First-principles data

Compound; Symmetry; Theory; Reflectance at a wavelength of 450 nm [%]; Reflectance at a wavelength of 550 nm [%]; Reflectance at a wavelength of 633 nm [%]; Reflectance at a wavelength of 650 nm [%]
Ag₂CeGe₂; I4/mmm, No. 139; r²SCAN; 47; 49; 52; 52
NiSc₂Y; Immm, No. 71; r²SCAN; 48; 46; 48; 49
BaGa3Sn; I4mm; r²SCAN; 63; 59; 58; 58
BiIn₂Pt₉; P4/mmm, No. 123; r²SCAN; 60; 63; 65; 65